At the hybrid DFT (HSE06) level, S on the Sb site in Ga4GeSb2Se (space group I-42m) (1 in 10) (remark: doubtful: it includes the strain energy of another functional's geometry) shows a substitution energy of -0.20 eV. According to SevenNet-0 (machine-learned potential), BiFeO4 (space group I4_1md) has a bulk modulus of 128 GPa. According to HISS, the (100) surface of CrSnO4 (space group I-4m2) (3.8 Å film) has a largest spin moment on one atom of 1.743 μB. At the SevenNet-l3i5 (machine-learned potential) level, the (110) SnCuRhMg surface (space group F-43m) (6.7 Å film) shows a surface energy of 0.78 J/m². According to r²SCAN+D3(BJ), mercury(II) tungstate (space group C2/c) has a calculated widest gap near the Fermi level of 2.683 eV and a calculated gap between filled and empty levels of 2.683 eV. According to hybrid DFT (HSE06), a neutral Pb vacancy defect (site 1 of 2) in TiHfPb2O6 (space group Cm) (30-atom cell, from the pure elements) (remark: doubtful: it includes the strain energy of another functional's geometry) has a formation energy of 5.52 eV. According to DFT (PBEsol), SnAgAu2 (space group P4/mmm) has a density of states within about 0.4 eV of the Fermi level of 0.288 states/eV per atom. At the DFT (r2SCAN) level, SnLi6Si2F18 (space group P3) shows a volume of 10.2 Å³ per atom. At the GW (G₀W₀@r²SCAN) level, a (010) film of Li2TlCl3 (about 8 Å thick (on the ordered crystal's own axes), with Cs for the outermost Tl) (remark: doubtful) shows a calculated smallest direct gap of 7.295 eV. According to r²SCAN+D4, Hg on the Ag site in trigonal silver fulminate (AgNCO) (space group R-3) (1 in 6) has a calculated widest gap near the Fermi level of 2.370 eV and a calculated gap between filled and empty levels of 0.000 eV. At the PET-OMat-S (machine-learned potential) level, Nb5Ru (space group P4/mmm) (remark: without LO-TO splitting) shows a highest zone-center phonon frequency of 238 cm⁻¹. At the PET-OMat-S (machine-learned potential) level, PdPtHf4 (space group P4/mmm) shows a shear modulus (Hill average) of 47.40 GPa, a Young's modulus (Hill average) of 127.7 GPa, an elastic constant C11 of 212.6 GPa, an elastic constant C12 of 107.0 GPa, an elastic constant C13 of 121.1 GPa and an elastic constant C33 of 148.9 GPa.